Calculated properties

r²SCAN+rVV10 predicts that Ir(001) on AlF3(10−10) (rhombohedral trifluoride structure) (remark: this method failed a lab check: a work of adhesion's change between two substrates) has an ideal work of separation (W_sep) of 0.16 J/m2, an effective work of adhesion min(W_sep, 2γ_metal) of 0.16 J/m2 and a θ_c of 163 °.

r²SCAN+rVV10 predicts that HZO(001) (P-1) [baddeleyite (001)] on aluminum phosphate (10-10) (P3_121) has a separation work of 1.23 J/m2, a d_min (film–substrate) of 1.71 Å and an interface dipole potential step ΔV of 0.87 eV.

r²SCAN+rVV10 gives I-43d Cu15Si4(100) on Fm-3m TiC(100) a separation work of 2.53 J/m2, a d_min (film–substrate) of 1.87 Å and a contact potential difference Φ(film) − Φ(substrate) of 0.08 eV.

r²SCAN+rVV10 gives hafnium disilicide (010) (Cmcm) on silver copper sulfide (010) (Cmcm) (remark: this method failed a lab check: work of separation) a separation work of 2.19 J/m2.

r²SCAN+rVV10 gives molybdenum trioxide (100) (Pnma) on magnesium silicon arsenide (001) (I-42d) a separation work of 1.23 J/m2, a d_min (film–substrate) of 1.65 Å and an interface dipole potential step ΔV of 2.35 eV.

r²SCAN+rVV10 gives silicon nitride (10-10) (P31c) on lanthanum hafnate (110) (Fd-3m) a separation work of 2.10 J/m2, a d_min (film–substrate) of 1.58 Å and an interface dipole potential step ΔV of 0.55 eV.

r²SCAN+rVV10 predicts that P2/c ZnWO4(111) on P2/c InNbO4(11-1) has a separation work of 1.06 J/m2, a d_min (film–substrate) of 2.07 Å and an interface dipole potential step ΔV of 0.45 eV.

r²SCAN+rVV10 predicts that TmAu(111) (Pm-3m) on rubidium hydride (100) (Fm-3m) (remark: this method failed a lab check: work of separation) has a separation work of 0.80 J/m2.